DFT results

Sr2Al3Sn (R-3m) / r2SCAN / ratio of absorption cross-section to particle volume for a small sphere suspended in water at wavelengths of 400 to 700 nm 17 μm²/μm³ / ratio of absorption cross-section to particle volume for a small sphere suspended in water at wavelengths of 700 to 1350 nm 4.3 μm²/μm³
YMg9Pd3 (C2/m) / r2SCAN / ratio of absorption cross-section to particle volume for a small sphere suspended in water at wavelengths of 400 to 700 nm 27 μm²/μm³ / ratio of absorption cross-section to particle volume for a small sphere suspended in water at wavelengths of 700 to 1350 nm 3.1 μm²/μm³
NdCuAl (P-62m) / r2SCAN / ratio of absorption cross-section to particle volume for a small sphere suspended in water at wavelengths of 400 to 700 nm 15 μm²/μm³ / ratio of absorption cross-section to particle volume for a small sphere suspended in water at wavelengths of 700 to 1350 nm 5.1 μm²/μm³
TiFe2B4 (Immm) / r2SCAN / ratio of absorption cross-section to particle volume for a small sphere suspended in water at wavelengths of 400 to 700 nm 15 μm²/μm³ / ratio of absorption cross-section to particle volume for a small sphere suspended in water at wavelengths of 700 to 1350 nm 5.5 μm²/μm³
Pr3MnBi5 (P63/mcm) / r²SCAN+rVV10 / ratio of absorption cross-section to particle volume for a small sphere suspended in water at wavelengths of 400 to 700 nm 13 μm²/μm³ / ratio of absorption cross-section to particle volume for a small sphere suspended in water at wavelengths of 700 to 1350 nm 5.2 μm²/μm³
Hf4GaC2Te (P-6m2) / r2SCAN / ratio of absorption cross-section to particle volume for a small sphere suspended in water at wavelengths of 400 to 700 nm 18 μm²/μm³ / ratio of absorption cross-section to particle volume for a small sphere suspended in water at wavelengths of 700 to 1350 nm 5.7 μm²/μm³
MgRh5Al6 (Immm) / r2SCAN / ratio of absorption cross-section to particle volume for a small sphere suspended in water at wavelengths of 400 to 700 nm 22 μm²/μm³ / ratio of absorption cross-section to particle volume for a small sphere suspended in water at wavelengths of 700 to 1350 nm 5.6 μm²/μm³
LaYSc2 (Cmmm) / r2SCAN / ratio of absorption cross-section to particle volume for a small sphere suspended in water at wavelengths of 400 to 700 nm 19 μm²/μm³ / ratio of absorption cross-section to particle volume for a small sphere suspended in water at wavelengths of 700 to 1350 nm 4.8 μm²/μm³
NiZn6 (Cmcm) / r2SCAN / ratio of absorption cross-section to particle volume for a small sphere suspended in water at wavelengths of 400 to 700 nm 10 μm²/μm³ / ratio of absorption cross-section to particle volume for a small sphere suspended in water at wavelengths of 700 to 1350 nm 3.4 μm²/μm³
W5Mo (C2/m) / r2SCAN / ratio of absorption cross-section to particle volume for a small sphere suspended in water at wavelengths of 400 to 700 nm 10 μm²/μm³ / ratio of absorption cross-section to particle volume for a small sphere suspended in water at wavelengths of 700 to 1350 nm 5.5 μm²/μm³
SrPd2 (P6_3/mmc) / r2SCAN / ratio of absorption cross-section to particle volume for a small sphere suspended in water at wavelengths of 400 to 700 nm 17 μm²/μm³ / ratio of absorption cross-section to particle volume for a small sphere suspended in water at wavelengths of 700 to 1350 nm 4.9 μm²/μm³
CaRh2As2 (P4/nmm) / r2SCAN / ratio of absorption cross-section to particle volume for a small sphere suspended in water at wavelengths of 400 to 700 nm 25 μm²/μm³ / ratio of absorption cross-section to particle volume for a small sphere suspended in water at wavelengths of 700 to 1350 nm 6.1 μm²/μm³
Mg4GaGe3 (Pmm2) / r2SCAN / ratio of absorption cross-section to particle volume for a small sphere suspended in water at wavelengths of 400 to 700 nm 7.3 μm²/μm³ / ratio of absorption cross-section to particle volume for a small sphere suspended in water at wavelengths of 700 to 1350 nm 7.4 μm²/μm³
Sc2CoAg (P4/mmm) / r2SCAN / ratio of absorption cross-section to particle volume for a small sphere suspended in water at wavelengths of 400 to 700 nm 19 μm²/μm³ / ratio of absorption cross-section to particle volume for a small sphere suspended in water at wavelengths of 700 to 1350 nm 8.6 μm²/μm³
BaGaF6 (R-3m) / r2SCAN / ratio of absorption cross-section to particle volume for a small sphere suspended in water at wavelengths of 400 to 700 nm 1.3 μm²/μm³ / ratio of absorption cross-section to particle volume for a small sphere suspended in water at wavelengths of 700 to 1350 nm 14 μm²/μm³
TbPtGa (Pnma) / r2SCAN / ratio of absorption cross-section to particle volume for a small sphere suspended in water at wavelengths of 400 to 700 nm 21 μm²/μm³ / ratio of absorption cross-section to particle volume for a small sphere suspended in water at wavelengths of 700 to 1350 nm 6.1 μm²/μm³